AgCuAu2Sn2 (Immm), (100) surface, 6.0 Å film / DFT-r2SCAN (remark: doubtful) / mean density of states in a window of roughly ±0.2 eV centred on EF 0.261 states/eV per atom
MgZrAl (P-62m), (10-10) surface, 20.4 Å film / WC / mean density of states in a window of roughly ±0.2 eV centred on EF 0.720 states/eV per atom
SrMg2PtGe (I4mm), (100) surface, 8.8 Å film / optB88-vdW / mean density of states in a window of roughly ±0.2 eV centred on EF 0.548 states/eV per atom
Mn6Ga5Al (Cmmm), (010) surface, 17.1 Å film / DFT-HSE06 / mean density of states in a window of roughly ±0.2 eV centred on EF 0.324 states/eV per atom / maximum atom-resolved spin moment 4.217 μ_B
MgHfNiZn (F-43m), (110) surface, 4.4 Å film / DFT-HSE06 (remark: doubtful) / mean density of states in a window of roughly ±0.2 eV centred on EF 0.586 states/eV per atom
In₂La₄O (I4/mmm) / DFT-HSE06 / mean density of states in a window of roughly ±0.2 eV centred on EF 0.428 states/eV per atom
Ga₂Co₅Mn (100) (I4/mmm), 10.0 Å thin film / DFT-HSE06 / mean density of states in a window of roughly ±0.2 eV centred on EF 0.215 states/eV per atom / spin polarisation of the electronic states near the Fermi level 23.10 % / maximum atom-resolved spin moment 4.084 μ_B
FeRh2Co (I-4m2), (100) surface, 7.3 Å film / BLYP / mean density of states in a window of roughly ±0.2 eV centred on EF 1.542 states/eV per atom / spin polarisation of the electronic states near the Fermi level -12.84 % / maximum atom-resolved spin moment 3.085 μ_B
ordered Zr₀.₅Ti₀.₅As (112̄0) (P3̄m1), 5.5 Å thin film / DFT-HSE06 / mean density of states in a window of roughly ±0.2 eV centred on EF 0.388 states/eV per atom
θ-CuGa2 (P4/mmm), (001) surface, 17.3 Å film / DFT (LDA) / mean density of states in a window of roughly ±0.2 eV centred on EF 0.368 states/eV per atom
SnTaZrSe₆ (Cm) / HSE06+D3(BJ) / mean density of states in a window of roughly ±0.2 eV centred on EF 0.195 states/eV per atom
ordered Hf₀.₈Zr₀.₂C (110) (I4/mmm), 9.2 Å thin film / DFT-HSE06 / mean density of states in a window of roughly ±0.2 eV centred on EF 0.102 states/eV per atom
AlV₃ (110) (P4/mmm), 4.3 Å thin film / DFT-r2SCAN / mean density of states in a window of roughly ±0.2 eV centred on EF 1.351 states/eV per atom
Zr4Al (I4/m), (110) surface, 5.0 Å film / DFT (LDA) / mean density of states in a window of roughly ±0.2 eV centred on EF 1.423 states/eV per atom
NbFeP (Pnma), (010) surface, 7.1 Å film / DFT-r2SCAN / mean density of states in a window of roughly ±0.2 eV centred on EF 0.802 states/eV per atom / spin polarisation of the electronic states near the Fermi level -29.16 % / maximum atom-resolved spin moment 2.271 μ_B
Pd5Ni (P4/mmm), (110) surface, 7.7 Å film / HISS / mean density of states in a window of roughly ±0.2 eV centred on EF 0.285 states/eV per atom / spin polarisation of the electronic states near the Fermi level -15.13 % / maximum atom-resolved spin moment 1.611 μ_B
ScOsGe (P-62m), (10-10) surface, 12.0 Å film / r²SCAN+SOC / mean density of states in a window of roughly ±0.2 eV centred on EF 0.419 states/eV per atom
Pt₂MgCa₂, slab cut parallel to the (100) plane, thickness ≈ 9 Å, Sr substituted for the outermost Ca / DFT-PBEsol (remark: doubtful) / mean density of states in a window of roughly ±0.2 eV centred on EF 0.488 states/eV per atom
Zr8Bi (I4/mmm) / DFT-PBEsol / mean density of states in a window of roughly ±0.2 eV centred on EF 1.062 states/eV per atom / Hill shear modulus 32.68 GPa / E_VRH 88.30 GPa / C11 130.9 GPa / C12 78.83 GPa / C13 89.65 GPa
Cu₂GeTe₃ (copper germanium telluride) (Imm2), (010)-oriented surface, 18.8 Å thin film / DFT-PBEsol / mean density of states in a window of roughly ±0.2 eV centred on EF 0.183 states/eV per atom
Zn₂AgAu₂Ca (P3̄m1) / r²SCAN+SOC / mean density of states in a window of roughly ±0.2 eV centred on EF 0.332 states/eV per atom
ordered W₀.₁Mo₀.₉ (110) (P4/mmm), 8.9 Å thin film / r²SCAN+SOC (remark: doubtful) / mean density of states in a window of roughly ±0.2 eV centred on EF 0.854 states/eV per atom
W₂VGe₃Si₃ (110) (I4mm), 9.1 Å thin film / DFT-r2SCAN / mean density of states in a window of roughly ±0.2 eV centred on EF 0.611 states/eV per atom
ordered W₀.₅Mo₀.₅Ge (112̄0) (P6̄m2), 7.9 Å thin film / optB88-vdW / mean density of states in a window of roughly ±0.2 eV centred on EF 0.334 states/eV per atom